PBEsol predicts that Ga5AlP3As3 (Cm, monoclinic) has a ρ of 4.485 g/cm^3, an average nearest-neighbor distance of 2.381 Å, a unit-cell edge length a of 6.798 Å, a unit-cell edge length b of 11.77 Å, a lattice parameter c of 6.802 Å and a β (conventional cell) of 109.4 °.

r2SCAN predicts that CaLaAlO4 (I4mm) has a unit-cell edge length a of 3.703 Å and a lattice parameter c of 12.33 Å.

PBEsol gives a neutral oxygen vacancy (next to 1 Cd and 3 Mg) in ZnCd2MgO4 (P3m1, trigonal) (relative to the pure elements, supercell of 32 atoms) an E_form of 4.4 eV.

LDA+U predicts that TiZnO2Cl2 (Pmm2, orthorhombic) has a computed band-gap energy of 2.4 eV.

PET-OMAD-S (machine-learned potential) predicts that AlCuTi (P3m1, trigonal) has a C44 of 36.21 GPa and a ν_VRH of 0.365.

PBE gives IrPt3Ag4 (P-6m2) an atomic volume of 16 Å3/atom.

r2SCANh gives a neutral hafnium interstitial in ZrHfSc4O10 (Pm, monoclinic) (supercell of 32 atoms) (remark: doubtful: the moment doesn't fit the electron count, so bands are partly filled on this k-mesh) a computed largest spacing between adjacent energy levels near the Fermi level of 3.082 eV, a computed energy separation between the highest filled and lowest empty states of 0.000 eV, a total spin magnetic moment of the cell of 1.5 Bohr magnetons and a maximum local spin moment of 0.223 Bohr magnetons.

HSE06@PBE predicts that the (100) surface of BaSrF4 (P4/nmm) (8.4 Å film) has a computed band-gap energy of 7.4 eV.

PBE0@PBE predicts that the (110) facet of hafnon (HfSiO4) (t_film = 4.7 Å) has a CBM depth below vacuum of 3.1 eV.

PBE gives sellaite (MgF2) a unit-cell edge length a of 4.684 Å and a lattice parameter c of 3.084 Å. As measured, MgF2 (P42/mnm) has a = 4.621, c = 3.05 Å (sellaite, rutile type, 291 K, X-ray diffraction).

r2SCAN+rVV10 gives MoVO2 (P-3m1, trigonal) (remark: doubtful) a mean density of states in a window of roughly ±0.4 eV centred on E_F of 0.542 states/eV per atom.

PBEsol predicts that V8MoNbSi6 (I-42m, tetragonal) has an atomic volume of 13 Å3/atom.

PBE gives a neutral W vacancy in delta-WN (P-6m2) (36-atom cell) a mean radial shift ⟨Δr⟩ of the defect's first neighbours (negative if inward) of 0.050 Å and a maximum host-atom displacement of 0.160 Å.

PET-OMat-S+D3(BJ) (machine-learned potential) predicts that Al3In3SbP2As3 (P31m, trigonal) has an enthalpy of formation of -0.2 eV per atom.

RPBE gives a (100)-oriented CSi2 surface (Imm2, orthorhombic) (t_film = 8.0 Å) a surface energy γ of 1.5 J/m^2.

PBEsol gives the (100) surface of Sc4InN5 (C2/m) (9.2 Å film) an E_vac − E_F of 3.5 eV.